Simulation summary

Formula, Symmetry, Theory, Result
AcMgOsO₆, "P312, no. 149", HSE06, magnitude of the largest Os magnetic moment within atomic spheres 0.44 μ_B
Fe₄OF₆, "P-1, no. 2", HSE06, magnitude of the largest Fe magnetic moment within atomic spheres 3.50 μ_B